Simulation summary

| Formula | Space group | System | Method | Result |
|---|---|---|---|---|
| AgAuSSe | R3m | - | DFT-LDA | average volume per atom 23 Å³ per atom |
| TiAu4 | I4/m | (110) surface, 13.6 Å film | GGA-PBE | theoretical band gap 0.0 eV |
| AsBiO₄ (001) surface | I4₁/a | 11.6 Å film | GGA-PBEsol | electron affinity χ 4.7 eV |
| WMoSi4 | C2/m | neutral Si vacancy (next to 3 Mo, 5 Si and 2 W), 36-atom cell, from the pure elements | GGA-PBEsol | E_form 3.0 eV |